Formula	Symmetry	System	lab value	Theory	Remark	Result
LiNbO₃	No. 62	-	LiNbO3 (R3c): smallest direct gap = 3.8 eV (single crystal, optical absorption)	HSE06@PBE	-	calculated direct band gap 4.150 eV
BaCaTi₂O₆	No. 44	-2% biaxial strain in the (001) plane	-	DFT (PBEsol)	-	energy relative to the unstrained structure 11.63 meV atom⁻¹; mean in-plane stress σ_∥ (positive = tensile) -7.532 GPa
CuZn	R-3m	+0.75% biaxial strain in the (0001) plane	unstrained CuZn (zhanghengite, Pm-3m): density = 8.32 g/cm³ (calculated from X-ray cell)	DFT (PBEsol)	-	lattice constant a 2.640 Å; c-axis lattice parameter 12.41 Å; density 8.574 g/cm^3; mean nearest-neighbour distance 2.570 Å; shortest Zn–neighbor distance in the first coordination shell 2.570 Å; maximum first-shell bond length around zinc 2.640 Å
Mo₄S₃Se₅	No. 6	-	-	vdW-DF-C09	-	calculated direct band gap 1.205 eV
Sb₂SeTe₂	-	nanosheet	-	DFT (PBEsol)	doubtful	ionization potential (IP) 5.46 eV
ZrTiO₄	No. 65	-	-	PET-MAD-S 1.6 (machine-learned potential)	-	volume 11.6 Å3/atom
Ni3Sn	Fm-3m	-	Ni3Sn (LT, P63/mmc): formation enthalpy = -0.243 eV/atom (298 K)	PW91	-	E_f -0.14 eV/atom
TiCrCo₂Sb₂	No. 160	+1% uniaxial strain along [11-20]	-	DFT (PBEsol)	-	c-axis lattice parameter 19.93 Å; density 7.893 g/cm^3; mean nearest-neighbour distance 2.471 Å; shortest Cr–neighbor distance in the first coordination shell 2.468 Å; maximum first-shell bond length around chromium 2.540 Å; mean transverse normal strain -0.295 %
TiSSe	-	sheet, +2.4% uniaxial strain in its plane, at right angles to a shortest lattice vector	-	SCAN	doubtful	near-Fermi-level density of states (DOS, window half-width ≈ 0.2 eV) 0.127 states/eV per atom
Li₈MnO₆	No. 148	-	-	PBE+U	-	volume 8.3 Å3/atom
SnGe₂Te₃	No. 1	-	-	DFT (PBEsol)	-	lattice constant a 4.255 Å; unit-cell edge length b 6.089 Å; c-axis lattice parameter 7.383 Å; density 6.479 g/cm^3; mean nearest-neighbour distance 2.862 Å
W2Mn3Si	P63/mmc	no spin	-	DFT (r2SCAN)	-	near-Fermi-level density of states (DOS, window half-width ≈ 0.4 eV) 1.471 states/eV per atom